Simulation summary

| Crystal | System | Functional | Remark | Result |
|---|---|---|---|---|
| β-Ga2O3/β-Al0.75In0.5Ga0.75O3 on β-Al0.75In0.5Ga0.75O3(010) | - | a dielectric-dependent hybrid+SOC | this method failed a lab check: barrier for holes | valence band discontinuity ΔEv (positive if higher in β-Ga₂O₃) 0.021 eV |
| KTaO₃/Pb₀.₅Sr₀.₅HfO₃ heterostructure grown on KTaO₃(001) | - | a dielectric-dependent hybrid+SOC | this method failed a lab check: barrier for electrons | conduction band discontinuity ΔEc (positive if higher in Pb0.5Sr0.5HfO3) 1.081 eV |
| RhO₂/β-Ga₂O₃(010) contact | - | r2SCAN with HSE06 band edges | this method failed its lab check | ΦBn 1.83 eV; ΦBp 2.36 eV |
| crystalline Re3Cu on amorphous HfO2 with 7 O/nm² between them | - | r2SCAN with HSE06 band edges | a learned potential made the glass; doubtful | ΦBp 2.752 eV |
| substitutional Pt on the Ni site at the NiGe(001)/Ge(001) interface | 1.03×10¹⁴ atoms/cm² | r²SCAN | the Fermi level reaches a band edge; an idealized interface; this method failed its lab check | dopant-induced shift of the electron Schottky barrier 0.00 eV |
| ζ-Fe2N-type W₂C(010) on top of body-centered cubic Nb(110) | - | r2SCAN+rVV10 | - | interfacial work of separation 5.43 J/m²; closest atomic contact across the interface 2.21 angstrom; Φ(W₂C) − Φ(Nb) 0.08 eV |
| In₀.₀₆₂₅Al₀.₁₈₇₅Ga₀.₇₅As/GaAs heterostructure grown on GaAs(110) | - | HSE06+SOC | - | conduction band discontinuity ΔEc (positive if higher in GaAs) -0.092 eV; valence band discontinuity ΔEv (positive if higher in In₀.₀₆₂₅Al₀.₁₈₇₅Ga₀.₇₅As) -0.073 eV; theoretical band gap Eg of In₀.₀₆₂₅Al₀.₁₈₇₅Ga₀.₇₅As 1.469 eV; theoretical band gap Eg of GaAs 1.304 eV |
| PdSi/Ga₂AsSb(110) contact | - | r2SCAN with HSE06 band edges | this method failed a lab check: a barrier's change between two contacts on one III–V crystal; this method failed a lab check: a barrier's change between two nitrides or other such compounds on Si or Ge | ΦBn 0.21 eV; ΦBp 0.20 eV |
| F as an interstitial at the interface of C49-TiSi2(010) on Si0.5Ge0.5(001) | 1.62×10¹⁴ per cm² | r²SCAN | another sort of site lies lower; an idealized interface; this method failed its lab check | segregation energy E_seg from the Si₀.₅Ge₀.₅ interior -1.98 eV; segregation energy from bulk C49-TiSi₂ -3.75 eV; ΔE(Si₀.₅Ge₀.₅ → C49-TiSi₂) for the dopant, bulk to bulk 1.78 eV; dopant-induced shift of the electron Schottky barrier -0.03 eV |
| hexagonal Hf(101̄0)/monoclinic As₂Te₃(100) Schottky contact | - | r2SCAN+rVV10 with HSE06 band edges | this method failed a lab check: a barrier's change between two metals on one substrate | ΦBn 0.03 eV; ΦBp 0.63 eV |
| cubic PbSe(110) on top of cubic CdSe(110) | - | r2SCAN+rVV10 | - | interfacial work of separation 0.80 J/m²; closest atomic contact across the interface 2.68 angstrom; interface dipole potential step ΔV -0.49 eV |
| body-centered cubic W(110)/tetragonal AlInAs₂(001) [zincblende (100)] Schottky contact | - | r2SCAN+rVV10 with HSE06 band edges | this method failed a lab check: a barrier's change between two metals on one substrate | ΦBn 0.65 eV; ΦBp 0.74 eV |
| Pmc21 AlGaN2(010) on P63/mmc Ti(10-11), which rearranged | - | r2SCAN+rVV10 | an idealized interface; this method failed its lab check | inverse interfacial capacitance density including ionic relaxation -0.6 m²/F; ΔEOT (relaxed ions) -0.2 angstrom |
| ζ-Fe2N-type W₂C(010) on top of hexagonal ZnO(101̄0) | - | r2SCAN+rVV10 | - | closest atomic contact across the interface 1.97 angstrom; interface dipole potential step ΔV 0.25 eV |
| orthorhombic GeSe(100)/monoclinic PbTi₃O₇(101) heterojunction | - | r2SCAN+rVV10 with HSE06 band edges | - | valence band discontinuity ΔEv (positive if higher in GeSe) 2.38 eV; conduction band discontinuity ΔEc (positive if higher in GeSe) 0.43 eV |
| I4/mmm Ba4As2O(101) on I-42d CuBSe2(103) | - | r2SCAN+rVV10 | - | interfacial work of separation 1.12 J/m²; closest atomic contact across the interface 2.26 angstrom; interface dipole potential step ΔV -1.83 eV |
| SnS/In2Se3-oct vdW heterojunction | - | HSE06 with r2SCAN's spin-orbit shift | unreliable, as it has next to no gap | theoretical band gap Eg of In₂Se₃-oct 1.504 eV; theoretical band gap Eg of SnS 2.126 eV |
| C2/m AlNbO4(20-1) on P-3m1 La2O3(01-11) | - | r2SCAN+rVV10 with HSE06 band edges | - | valence band discontinuity ΔEv (positive if higher in AlNbO₄) -0.20 eV; conduction band discontinuity ΔEc (positive if higher in AlNbO₄) -0.35 eV |
| fcc Cu(110) on top of cubic HfO₂(110) | - | r2SCAN+rVV10 | this method failed a lab check: work of separation | interfacial work of separation 1.90 J/m² |
| Pt₂Si(100) covered by Pt₃Sn(111) | - | r2SCAN+rVV10 | - | interfacial work of separation 3.08 J/m²; work of adhesion Wad (at most 2γ_metal) 3.08 J/m²; contact angle 37 degrees; interfacial distance 2.10 angstrom |
| HfO₂(010) [Pbca]/tetragonal BiOF(001) heterojunction | - | r2SCAN+rVV10 with HSE06 band edges | - | valence band discontinuity ΔEv (positive if higher in HfO₂) -0.61 eV |
| GaSe(0001) [P6₃/mmc]/trigonal AlPO₄(0001) heterojunction | - | r2SCAN+rVV10 with HSE06 band edges | - | valence band discontinuity ΔEv (positive if higher in GaSe) 3.02 eV; conduction band discontinuity ΔEc (positive if higher in GaSe) -3.02 eV |
| NbNi₃/β-Ga₂O₃(001) contact | - | r2SCAN with HSE06 band edges | this method failed its lab check | ΦBn 0.29 eV; ΦBp 3.89 eV |
| orthorhombic Pd₂B(010)/tetragonal CuInS₂(110) Schottky contact | - | r2SCAN+rVV10 with HSE06 band edges | this method failed a lab check: a barrier's change between two metals on one substrate | ΦBn 0.50 eV; ΦBp 0.69 eV |